Simulation summary

formula	space group	method	result
Li3Fe2As3O12	P2_1/c, monoclinic	r2SCAN+U	VB effective density of states at room temperature 6.1e+20 cm⁻³; valence-band separation Ev1 − Ev2 within the VBM spin channel 0.00 eV; magnitude of the VBM offset between spin channels 0.06 eV
Ga3Pt12Ge	P4/mmm, tetragonal	r2SCAN meta-GGA	minimum platinum–gallium bond distance d_min 2.73 angstrom; smallest platinum–platinum separation d_min 2.76 angstrom; minimum platinum–germanium bond distance d_min 2.77 angstrom
Al4Ag4Mg5	I4/m, tetragonal	r2SCAN meta-GGA	spectral width of the hyperbolic regime 0.00 eV; average interband ε₂ between 800 and 2500 nm 68
C11H11F3N2O4S	P-1, triclinic	r2SCAN+rVV10	hole effective mass along the a axis 1.1 m₀; valence-band hole effective mass at an angle of 2° to c 25 m₀